When Cs2PdTe2 (C2/m) is calculated with DD-RSH-CAM, the calculated band gap is 1.5 eV.
We ran r²SCAN on SrScSn(100) surface (P4/nmm) (7.2-Å-thick slab) and found that its specific surface energy is 0.9 J m-2.